First-principles data

Compound	Space group	Theory	Remark	Result
CsLiPdH2	I4mm, no. 107	HISS	-	theoretical smallest direct gap 1.292 eV
Na3LiSe2	P-4m2, no. 115	TASK	doubtful	hole mass (harmonic mean over directions) 1.169 m_e